Calculated properties

OH-terminated α-cristobalite SiO2(101) with 4.9 single Si-OH groups per nm², band of the Si-O stretch of OH bonded to Si (mixed with the bend of OH bonded to Si; motion of the slab's own bonds; 5 modes per cell) at the reacting site before the step O-SiMe3* + SiCl4 → O-SiCl3* + SiMe3Cl (earlier: SiMe3(NMe2) binds at O-H and loses NMe2 as HNMe2), 1.6 nm² supercell by PBEsol → mean length of the bonds involved in the stretch 1.640 Å